At the r2SCAN meta-GGA level, In3GaTe4 (I422) (+3% biaxial strain in the (110) plane) shows a lattice strain Δd/d_0 of the (110) planes of -1.718 %.
At the r2SCAN meta-GGA level, LaRu2P2 (#139) (biaxially strained by -1.2% in the (110) plane) shows a lattice strain Δd/d_0 of the (110) planes of 0.504 %.
At the GGA-PBE level, Ti4CoNiCu2 (#99) (biaxially strained by +2.4% in the (110) plane) shows a lattice strain Δd/d_0 of the (110) planes of -1.901 %.
According to r2SCAN meta-GGA, ordered W0.75Mo0.25O3 (#123) (biaxially strained by -1.2% in the (110) plane) has a lattice strain Δd/d_0 of the (110) planes of 0.942 %.
At the GGA-PBE level, CsMn2P2 (I4/mmm) (-2.25% biaxial strain in the (110) plane) shows a lattice strain Δd/d_0 of the (110) planes of 0.724 %.
At the GGA-PBEsol level, Co4NiSi10 (I4/mmm) (-3% biaxial strain in the (110) plane) shows a lattice strain Δd/d_0 of the (110) planes of 4.026 %.
At the GGA-PBEsol level, TiNiSi2 (P4/mmm) (+0.75% biaxial strain in the (110) plane) shows a lattice strain Δd/d_0 of the (110) planes of -0.544 %.
According to GGA-PBEsol, Sr2NbTiO6 (#123) (biaxially strained by -1.5% in the (110) plane) has a lattice strain Δd/d_0 of the (110) planes of 1.159 %.
At the GGA-PBE level, Ba2ZrTiO6 (P4/mmm) (-1.6% biaxial strain in the (110) plane) shows a lattice strain Δd/d_0 of the (110) planes of 1.078 %.
According to GGA-PBEsol, LaYCu2Sb4 (#99) (biaxially strained by -2.4% in the (110) plane) has a lattice strain Δd/d_0 of the (110) planes of 1.738 %.
At the GGA-PBE level, chalcopyrite silver aluminum selenide (biaxially strained by -3% in the (110) plane) shows a lattice strain Δd/d_0 of the (110) planes of 2.974 %.
According to GGA-PBEsol, CuNi4GaSe8 (#216) (biaxially strained by -0.75% in the (110) plane) (remark: doubtful) has a lattice strain Δd/d_0 of the (110) planes of 0.736 %.
According to r2SCAN meta-GGA, AlB3N4 (#115) (biaxially strained by +1.5% in the (110) plane) has a lattice strain Δd/d_0 of the (110) planes of -0.982 %.
At the GGA-PBE level, Co2NiSi6 (I4/mmm) (+1.6% biaxial strain in the (110) plane) shows a lattice strain Δd/d_0 of the (110) planes of -1.807 %.
At the GGA-PBE level, BaSrHf2O6 (#121) (biaxially strained by -1% in the (110) plane) shows a lattice strain Δd/d_0 of the (110) planes of 0.554 %.
At the GGA-PBEsol level, Sc3InAlN5 (#107) (biaxially strained by +1% in the (110) plane) shows a lattice strain Δd/d_0 of the (110) planes of -0.633 %.
According to GGA-PBEsol, Fe6PtNi (#123) (biaxially strained by -1.5% in the (110) plane) has a lattice strain Δd/d_0 of the (110) planes of 2.090 %.
According to r2SCAN meta-GGA, alpha-Sr2VO4 (#139) (biaxially strained by +0.75% in the (110) plane) has a lattice strain Δd/d_0 of the (110) planes of -0.492 %.
According to GGA-PBE, WMoCuAl5 (#123) (biaxially strained by +1.5% in the (110) plane) has a lattice strain Δd/d_0 of the (110) planes of -0.404 %.
According to GGA-PBEsol, ordered W0.5Mo0.5O3 (#103) (biaxially strained by +2% in the (110) plane) has a lattice strain Δd/d_0 of the (110) planes of 1.248 %.
According to GGA-PBE, tetragonal perovskite barium titanate (biaxially strained by -2.4% in the (110) plane) has a lattice strain Δd/d_0 of the (110) planes of 1.234 %.
According to GGA-PBE, Co2PtPd (#99) (biaxially strained by -3.6% in the (110) plane) has a lattice strain Δd/d_0 of the (110) planes of 3.984 %.
At the GGA-PBEsol level, rutile vanadium dioxide (biaxially strained by +2.4% in the (110) plane) shows a lattice strain Δd/d_0 of the (110) planes of -0.893 %.
At the GGA-PBE level, Sc3V3Tl2C2 (P-4m2) (+0.5% biaxial strain in the (110) plane) shows a lattice strain Δd/d_0 of the (110) planes of -0.315 %.
According to GGA-PBEsol, Sr2RuO2S2 (#139) (biaxially strained by +0.75% in the (110) plane) has a lattice strain Δd/d_0 of the (110) planes of -0.257 %.
According to GGA-PBE, BaCaTi2O6 (P4/mmm) (-2.4% biaxial strain in the (110) plane) has a lattice strain Δd/d_0 of the (110) planes of 1.500 %.
At the GGA-PBEsol level, Na3Cl2Br (#139) (biaxially strained by +3% in the (110) plane) shows a lattice strain Δd/d_0 of the (110) planes of -1.182 %.
According to GGA-PBE, ZrO2 (P42/nmc) (+0.75% biaxial strain in the (110) plane) has a lattice strain Δd/d_0 of the (110) planes of -0.307 %.
At the GGA-PBEsol level, SrPbRu2O6 (#121) (biaxially strained by +1% in the (110) plane) shows a lattice strain Δd/d_0 of the (110) planes of -0.821 %.
According to GGA-PBEsol, HfWO4 (#123) (biaxially strained by +2% in the (110) plane) has a lattice strain Δd/d_0 of the (110) planes of -1.295 %.
At the GGA-PBEsol level, ordered Zr0.75Hf0.25O2 (#115) (biaxially strained by +1.5% in the (110) plane) shows a lattice strain Δd/d_0 of the (110) planes of -0.638 %.
According to GGA-PBEsol, BaMnPAs (#139) (biaxially strained by +0.8% in the (110) plane) has a lattice strain Δd/d_0 of the (110) planes of -0.335 %.